LiTbCu2P2 [C2/m, no. 12], Mg dopant on a Li site (Mg_{Li}), 1/4 substitution | PET-OMat-S (machine-learned potential) | substitution energy: 0.67 eV
wurtzite-stannite Cu2ZnSiSe4, In dopant on a Si site (In_{Si}), 1/4 substitution | DFT (LDA) (remark: doubtful: it includes the strain energy of another functional's geometry) | substitution energy: 0.08 eV
CsClF2 [C2/m, no. 12], Se dopant on a Cl site (Se_{Cl}), 1/8 substitution | DFT-HSE06 | substitution energy: 0.22 eV
CaMg8Pd4 [C2/m, no. 12], Cu dopant on a Pd site (Cu_{Pd}), 1/8 substitution | DFT-PBEsol | substitution energy: 1.31 eV
TiMoB4 [P6/mmm], C substituting for B, 1 in 16 | MS-PBEl (remark: doubtful: it includes the strain energy of another functional's geometry) | substitution energy: 2.19 eV
YRhBC [P4/nmm], O substituting for C, 1 in 8 | DFT-HSE06 | substitution energy: -6.06 eV
HfTi2SiC4 [P3m1, no. 156], Zr dopant on a Ti site (Zr_{Ti}) (site 1 of 2), 1/8 substitution | DFT-PBEsol | substitution energy: 0.22 eV
Au5In3 [Cmcm], Pb substituting for In (7-fold site), 1 in 12 | vdW-DF-C09 (remark: doubtful: it includes the strain energy of another functional's geometry) | substitution energy: 0.46 eV
ZrPd3Ge2 [Pmc21, no. 26], Ti dopant on a Zr site (Ti_{Zr}), 1/4 substitution | DFT-HSE06 | substitution energy: 0.64 eV
β-Ga2O3 [C2/m], Ca substituting for Ga (4-fold site), 1 in 12 | DFT-PBEsol | substitution energy: 0.89 eV
Ni5Al3 [Cmmm], As substituting for Al (next to 4 Al and 8 Ni), 1 in 12 | optB88-vdW (remark: doubtful: it includes the strain energy of another functional's geometry) | substitution energy: 1.33 eV
LaZnSbS [R-3m], Hf substituting for La, 1 in 8 | DFT-PBEsol | substitution energy: 2.32 eV
Ti3VSi8 [C2, no. 5], Ga dopant on a Si site (Ga_{Si}) (site 5 of 6), 1/24 substitution | DFT-PBEsol | substitution energy: 0.04 eV
CsKMgPb [Pm, no. 6], Sb dopant on a Pb site (Sb_{Pb}), 1/12 substitution | vdW-DF-C09 (remark: doubtful: it includes the strain energy of another functional's geometry) | substitution energy: -0.89 eV
Mo3S3I [R-3], Se substituting for I, 1 in 4 | PET-MAD-S 1.6 (machine-learned potential) | substitution energy: 0.12 eV
Ta3Cr8Ga [P3m1, no. 156], Mo dopant on a Cr site (Mo_{Cr}) (site 2 of 4), 1/24 substitution | r2SCAN-L (remark: doubtful: it includes the strain energy of another functional's geometry) | substitution energy: 0.35 eV